DFT results

r2SCAN+U gives Mn3TiO8 [P63mc] (remark: without LO-TO splitting) a top zone-centre optical mode of 789 cm^-1.
r²SCAN predicts that LiZn(CO3)(OH) [Pmn21] (remark: without LO-TO splitting) has a top zone-centre optical mode of 3505 cm^-1.
r2SCAN+U predicts that Ni2FeNbO6 [R3] (remark: without LO-TO splitting) has a top zone-centre optical mode of 760 cm^-1.
r²SCAN gives antiperovskite Li3OBr [Pm-3m] (remark: without LO-TO splitting) a top zone-centre optical mode of 463 cm^-1.